With DD-RSH-CAM, we obtain for Mo at an interstitial site in α-aluminum fluoride in R-3c a closest molybdenum–fluorine distance, charge state +5 of 1.87 Å, a closest molybdenum–fluorine distance, charge state +4 of 1.94 Å, a closest molybdenum–fluorine distance, charge state +3 of 2.03 Å, a closest molybdenum–fluorine distance, charge state +2 of 2.04 Å, a closest molybdenum–fluorine distance, charge state +1 of 2.09 Å and a closest molybdenum–fluorine distance, charge state 0 of 2.03 Å.